Simulation summary

| formula | method | remark | d_min(N–Si), adsorbate N to surface Si [Å] | d_min(Si–Mo), adsorbate Si to surface Mo [Å] | shortest Si(adsorbate)–Si(surface) bond length [Å] | d_min(H–Mo), adsorbate H to surface Mo [Å] | adsorbate C–N bond length [Å] | adsorbate N–Si bond length [Å] |
|---|---|---|---|---|---|---|---|---|
| SiH3N(CH3)2/MoSi2(110) (tetragonal phase, Mo/Si-terminated) | rev-vdW-DF2 | some starts fell apart, so it may be short-lived | 2.03 | 2.49 | 2.80 | 1.77 | 1.48 | 1.90 |